Simulation summary

Q: What does GGA-PBEsol give for AlLiNiSc (space group F-43m)?
A: The elastic stiffness constant C44 is 61.68 GPa, the νH is 0.257, the polycrystalline longitudinal sound velocity is 6.478 km/s, the vt (polycrystal) is 3.707 km/s and the elastic Debye temperature θD is 505.2 K.

Task: estimate the rev-vdW-DF2 result for AlGaS2Se (space group Cmc21).
Answer: cell volume per atom 20.8 Å³ per atom